DFT results

La2YSe3 [P-3m1]
functional: r2SCAN+rVV10
compression modulus: 79 GPa